Calculated properties

Compound  Symmetry  Theory  Theoretical bandgap energy [eV]
As₄CdGa₂Si  I-42m  LDA  0.40